Q: What does r²SCAN give for F migration along the Σ9 (114)[1-10] symmetric tilt GB of bcc Mo (remark: this method missed its lab check)?
A: The energy penalty for substitutional occupancy by F relative to its most stable state there is 0.93 eV and the energy of F in the interstitial position above its ground-state configuration there is 0.00 eV.